When the gas-phase dissociative electron attachment e⁻ + Hf(NMe2)(OH)3 → Hf(NMe2)(OH)2 + OH⁻ is calculated with r²SCAN-D4//ωB97X-D3(BJ) (remark: not checked against measurements), the thermodynamic threshold energy at 0 K is 3.85 eV.

When Ti on Hf's site next to interstitial O in monoclinic HfO2 [P21/c] (charge 0, on the O site with 3 Hf at 2.04 to 2.14 Å, atom: O with 1 O at 1.49 Å and 2 Hf at 2.16 to 2.17 Å, part of the defect) is calculated with r²SCAN ΔSCF (remark: such values missed their lab check), the O 1s core-level shift with respect to the site-averaged pristine bulk value is 1.87 eV, the initial-state contribution to the O 1s core-level shift relative to the average over O sites in the perfect crystal is 1.91 eV and the final-state contribution to the O 1s core-level shift relative to the average over O sites in the perfect crystal is -0.04 eV.

We ran PW6B95-D3(BJ)//ωB97X-D3(BJ) on an intermediate formed when Ir(CH2CHCH2)(CO)3 undergoes gas-phase ligand exchange with AlH3 to yield IrH(CO)3 and AlH2(CH2CHCH2) (singlet, with both the old and the new bonds, off the path) (remark: not checked against measurements) and found that its enthalpy at 298 K with respect to the infinitely separated reactants is -95.2 kJ mol⁻¹.

When the gas-phase reaction Cr(PF3)3 → Cr(PF3)2 + PF3 is calculated with ωB97M(2)//PBE0-D3(BJ) (remark: this method missed its lab check; a ground state's spin is unsure), the bond dissociation enthalpy at 298 K is 121.8 kJ mol⁻¹.

We ran transition-state theory on ωB97M-V//r²SCAN+rVV10 on the reaction Ru(C6H6)(chd) → Ru(C6H6)* + chd (Ru(C6H6)(chd) = (benzene)(1,3-cyclohexadiene)ruthenium) at a full inhibitor layer of (dimethylamino)trimethylsilane (bound by SiMe3(NMe2) + H* → SiC3H9* + C2H7N; 2.8 per nm²) on amorphous SiO2 with 4.1 OH per nm² (1.45 nm² cell, gas at 10 Pa) (remark: not checked against measurements; a higher saddle may lie on the way; from a constrained structure, not a true saddle; one patch of a glass that a learned potential made; the constraint may raise the top; the slab has a lower form; the true top may be higher; with estimated vibrations) and found that its Arrhenius activation energy for reaction from the adsorbed state (250 °C) is 4.28 eV, its log10[k(250 °C)/s⁻¹] for the adsorbed precursor state reacting is -28.5 and its log10 of the reactive sticking probability at 250 °C is -40.1.

We ran RPBE ΔSCF on r²SCAN+rVV10 geometries on a C atom (bonded to 3 H and N; one of 2 alike) of intact adsorbed SiMe3(NMe2) on bare (110) face of RuAl (coverage 1.00 per nm²) (remark: not checked against measurements) and found that its C 1s BE shift from C attached to 3 H and one N in TMSDMA vapor, after addition of the adsorbate-free substrate's work function is -0.83 eV.

We ran r²SCAN+rVV10 on the reaction O-H* + RuO4 → O* and (RuO4·H)* on Cu2O(100) slab with 5.6 bridge-bonded OH per nm² (native Cu oxide model) (1.43 nm² cell) and found that its q_Bader of the reacting H atom at the transition state is 0.63 e.

When substitutional Fe on the Ti site at the (101)-oriented head-to-tail 90° domain wall of tetragonal PbTiO3 (charge -1, defect at (0.5, 0.5, 0.5) of the non-polar parent's cell, one defect per 89 Å² of wall) is calculated with r²SCAN on r²SCAN+rVV10 geometries (remark: not checked against measurements; the periodic cell distorts the wall's potential step; uncorrected for its images' field, which can attract the wall), the defect–domain-wall binding energy (positive = attractive) is 0.047 eV and the unsigned energy difference of the defect between the two domains is 0.002 eV.

We ran ωB97M-V/C-PCM//B3LYP-D4 on the Si-O bond-breaking step for hydridosilsesquioxane (cluster model SiH(OSiH3)2-OSiH3) reacting with the HF/H3O⁺ pair in water (3 further explicit waters, etchant at 1 mol/L, its parts already together, an alternative to the lowest path found, associative path) (remark: this method missed its lab check) and found that its effective activation Gibbs energy at 25 °C (maximum rise above the lowest preceding minimum, reactants included) is 84.9 kJ mol⁻¹.

When the gas-phase dissociation InMe2Et⁺ → InMeEt⁺ + CH3 is calculated with ωB97M-V//ωB97X-D3(BJ) (remark: not checked against measurements), the dissociation energy at 0 K is 0.86 eV.

When HCO adsorbed on Ir(111) with a precoverage of 3.9 CH nm⁻² (1.03 nm² cell) is calculated with optB88-vdW//rev-vdW-DF2 (remark: the same calculation in rev-vdW-DF2 missed its lab check on clean surfaces), the formation energy E_f with respect to gaseous CH4, H2O and H2 is 1.30 eV and the shift in adsorption energy vs. the clean surface (positive if weaker) is 0.21 eV.

We ran r²SCAN+rVV10 on the reaction Hf(NEtMe)4 → HfC12H32N4* (in which the surface's N-Si bond parts; Hf(NEtMe)4 = tetrakis(ethylmethylamido)hafnium) on non-crystalline Si3N4 with 4.3 surface NH2 and 4.3 surface NH per square nanometer (2.33 nm² cell) (remark: this method missed its lab check on barriers; its edge-sharing tetrahedra may be unusually reactive; one patch of a glass that a learned potential made; other bonds change too; the slab has a lower form) and found that its activation energy from the adsorbed state is 1.42 eV and its energy of the transition state with respect to the separated reactants is 0.17 eV.

When carbon at the aluminum position in 2H-AlN (charge -2, spin 1/2, about Cs symmetry, nucleus: Al with 4 N at 1.88 to 1.95 Å, 3.15 Å from the atom with the most spin, mean of 2 alike) is calculated with PBEsol on HSE06 geometries (remark: this charge is never the stable one), the quadrupole coupling constant CQ(²⁷Al) is -3.69 MHz and the net spin within the atom's Voronoi cell is 0.015 electrons.

When the gas-phase reaction AuCl(PEt3) → AuCl + PEt3 is calculated with a collision-limit estimate on ωB97M-V//PBE0-D3(BJ) (remark: not checked against measurements), the upper limit of log10 k∞ (k∞ in s⁻¹) at 200 °C is -13.8, the upper limit of log10 k∞ (k∞ in s⁻¹) at 300 °C is -8.1 and the upper limit of log10 k∞ (k∞ in s⁻¹) at 400 °C is -4.2.

We ran ωB97M-V//ωB97X-D3(BJ) on gaseous Pt(cyclo[C(CH2)CHCHCHCH])(CH3)3 and found that its ground-state spin multiplicity is 2.

We ran RPBE//r²SCAN+rVV10 on the ligand transfer F* + GaCl3 → Cl* + GaFCl2, which hands Cl to a top Ga atom (originally bonded to 3 F and 2 O) on fluorinated β-Ga2O3(010), with 11.6 F per nm² (1.37 nm² cell) (remark: r2SCAN+rVV10 missed its lab check on barriers; a higher saddle may lie on the way; a lower path may exist; the ligand ends on another atom; the surface is metastable, as it has a lower form) and found that its overall activation barrier including product desorption (maximum energy increase from any state to a subsequent one) is 0.81 eV.

We ran DFT-r2SCAN on Tc on Si's site in diamond cubic Si [Fd-3m] (charge -1) (remark: such values missed their lab check; one k-point can split like atoms by about 0.3 eV; the frozen core may make Si's shifts 10 to 20% too large) and found that its initial-state Si 2p core-level binding-energy shift relative to the perfect crystal, averaged over 4 atoms 2.3 Å from the defect center is -0.81 eV and its initial-state Si 2p core-level binding-energy shift relative to the perfect crystal, averaged over 11 atoms 3.8 Å from the defect center is -0.34 eV.

When a free-standing (100) slab of polar orthorhombic (Pca21) Hf0.5Zr0.5O2 with 6 cation layers (polar axis c, Hf and Zr in alternate planes, with 3 H2O taken up on each face per 26 Å² cell) is calculated with one-shot HSE06 on r²SCAN+rVV10 orbitals and geometries (remark: this method missed its lab check; some molecules are loosely bound and turn easily; sensitive to the arrangement of H; the k-mesh can miss a band edge), the ionization energy from the bulk VBM at the positive polar surface is 6.00 eV and the E_vac − E_VBM(bulk) at the negative polar surface is 7.30 eV.

When one CO2 molecule in organosilicate glass (SiCOH) with CH2 as a quarter of its bridges (modelled as Si32C16O48H32) (at one cell's lowest site, centred 2.9 Å from the nearest atom of the undisturbed glass, closest contact O to H 2.66 Å) is calculated with rev-vdW-DF2 on r²SCAN+rVV10 geometries (remark: not checked against measurements; the glass is a bond-switching model), the solution energy (relative to the free gas, negative if bound) is -0.38 eV.

We ran rev-vdW-DF2 on the dissociation of BN(C(CH3)(NCH3))(CH3)* into Me-amd* and B* on the Rh(111) surface (Me-amd: N,N'-dimethylacetamidinate) and found that its breaking B-N bond distance at the TS is 2.47 Å, its absolute value of the transition-state imaginary frequency, frozen slab is 59 cm⁻¹, its total net Bader charge of the adsorbed species in the TS geometry is 0.15 e and its zero-point energy contribution to the forward activation barrier is -0.05 eV.

When the etch step (*Ge)(*GeH)2GeH + HF(g) → (*Ge)(*GeH)GeHF + *GeH2 (HF breaking the Ge-Ge chain bond) on H/Ge(110) at a coverage of one H on every top-layer Ge atom (1.36 nm² cell) is calculated with transition-state theory on r²SCAN+rVV10 (remark: this method missed its lab check on barriers), the base-10 logarithm of the reaction rate in s⁻¹ per unoccupied site, starting from the gaseous reactant at 1 Torr and 25 °C is -25.0, the base-10 logarithm of the reaction rate in s⁻¹ per unoccupied site, starting from the gaseous reactant at 1 Torr and 250 °C is -12.9, the base-10 logarithm of the reaction rate in s⁻¹ per unoccupied site, starting from the gaseous reactant at 1 Torr and 600 °C is -6.3 and the log10 of the forward rate constant (s⁻¹) at 25 °C, starting from the adsorbed reactant is -18.6.

When Mo on B's site in zinc-blende BP [F-43m] (charge -1) is calculated with DFT-r2SCAN, the distance of the molybdenum atom from its nominal lattice position is 0.00 Å.

When an O atom (bonded to 2 In and 2 Zn; 3.36 Å from the defect) at interstitial H (charge +1; as a hydroxyl; nearest metals Ga at 2.5 Å, Zn at 2.6 Å, In at 2.8 Å, In at 2.8 Å and In at 3.0 Å) in amorphous 2:2:1 indium-gallium-zinc oxide is calculated with HSE06 on r²SCAN geometries (remark: such values missed their lab check; a learned potential made the glass), the ¹⁷O QCC (C_Q) is 3.55 MHz.

When a Ga atom (bonded to 4 O; 3.94 Å from the defect) at an O vacancy (charge 0; the missing O was bonded to 2 In and 2 Zn; nearest metals Zn at 1.6 Å, Zn at 1.7 Å, In at 1.9 Å, In at 2.6 Å and Ga at 3.4 Å) in amorphous 2:1:2 indium-gallium-zinc oxide is calculated with DFT-r2SCAN (remark: such values missed their lab check; a learned potential made the glass), the C_Q (e²qQ/h) of ⁷¹Ga is -9.1 MHz and the asymmetry parameter of the nuclear quadrupole interaction is 0.64.